Simulation summary

| crystal | symmetry | case | functional | remark | result |
|---|---|---|---|---|---|
| CrRbCl3 | P-1, triclinic | neutral Cl self-interstitial, 30-atom supercell | r2SCAN meta-GGA | not the ground state | max. displacement of host atoms 1.121 angstrom |
| Na2ZrTeO6 | R-3 | - | SevenNet-l3i5+D3(BJ) (machine-learned potential) | - | modulus of rigidity (Hill average) 63.41 GPa; VRH Young's modulus 164.2 GPa; elastic stiffness constant C11 247.0 GPa; elastic stiffness constant C12 83.71 GPa; elastic stiffness constant C13 83.57 GPa; elastic stiffness constant C33 206.8 GPa |
| InGaAlN2P | C2 | - | DFT-LDA | - | near-Fermi-level density of states (DOS, window half-width ≈ 0.4 eV) 0.066 states/eV per atom |
| CdO | Pm-3n, cubic | neutral vacant O site, 24-atom supercell | GGA-PBEsol | - | onset of the high-absorption region (α ≥ 10/μm) 1.221 eV; optical reflectivity at a wavelength of 589 nm 21.66 %; n(589 nm) 1.954; imaginary refractive index (589 nm) 1.118; n(193 nm) 1.661; imaginary refractive index (193 nm) 0.626 |
| Cu2HgGeS2Te2 | Fmm2 | (110) surface, 11.6 Å film | DFT-LDA | - | ionization energy 5.36 eV |
| TiSnS3Se | P3m1 | neutral S vacancy (site 2 of 6), 36-atom cell, from the pure elements | rev-vdW-DF2 | - | formation enthalpy 1.53 eV |
| InRbCs2I4 | P2/m, monoclinic | Mg atom occupying an In lattice site, substitution level 1/4 | SevenNet-l3i5 (machine-learned potential) | - | substitutional energy -0.73 eV |
| Al12Mn | Im-3, cubic | Zn atom occupying a Mn lattice site, substitution level 1/4 | mBEEF | - | near-Fermi-level density of states (DOS, window half-width ≈ 0.4 eV) 0.330 states/eV per atom |